According to TPSS, TiZrBiNaO6 [Cm] (remark: doubtful: it includes the strain energy of another functional's geometry) has a ΔHf of -2.47 eV/atom. According to PBEsol, Al5P2As3 [Cm] has a ΔHf of -0.49 eV/atom.